We ran r2SCAN+D3(BJ) on HOF (space group P212121) (at 1 GPa) and found that its computed band gap is 4.28 eV.
When PtAsO2F6 (space group Cmmm, No. 65) is calculated with r2SCAN+D3(BJ), the magnetization M is 0.10 μ_B/atom.
Experiment gives unstrained PbSe (rocksalt, Fm-3m) a smallest direct gap of 0.29 eV (300 K). We ran rVV10 on rock-salt PbSe (space group Fm-3m, No. 225) (ε_biax = -0.5% in the (110) plane) and found that its computed minimum direct band gap is 0.340 eV.
When SnLiCsBr4Cl2 (space group C2, No. 5) is calculated with PBEsol+D3(BJ), the volume per atom is 32.7 Å^3/atom.
We ran r2SCAN+D3(BJ)-ATM on MgAgCl3 (space group R-3) (+3% biaxial strain in the (0001) plane) (remark: without LO-TO splitting) and found that its ω_max(Γ) is 283 cm⁻¹.
When Au3PdTa2 (space group P4mm, No. 99) is calculated with r2SCAN+SOC, the computed band gap is 0.00 eV.
When ZnMg3Se4 (space group P4/mmm, No. 123) is calculated with HSE06@PBE, the computed minimum direct band gap is 1.541 eV.
When In2Nb5Ta (space group I4/mmm, No. 139) is calculated with PET-OMAD-S (machine-learned potential), the compression modulus is 143 GPa.
We ran DFT-PBEsol on Zn3Cd2S4Te (space group R3m, No. 160) and found that its compression modulus is 62 GPa.
We ran r2SCAN-L on TiAu4 (space group I4/m) (+1.5% uniaxial strain along [100], other dimensions held) and found that its density of states N(E) averaged over approximately E_F ± 0.2 eV is 0.737 states/eV per atom, its strain energy per atom is 1.931 meV atom⁻¹ and its longitudinal stress in uniaxial tension (+) or compression (−) is 2.539 GPa.
When Al4Pt2RhAg (space group P4mm, No. 99) is calculated with PBEsol+DMFT, the maximum long-time d-shell magnetic moment in the paramagnetic phase is 0.060 μB, the maximum short-time (τ = 0) d-shell moment is 1.089 μB and the quasiparticle mass renormalisation is 1.033.
When PdZr2Si2 (space group Immm, No. 71) is calculated with DFT-PBEsol, the volume per atom is 16.6 Å^3/atom.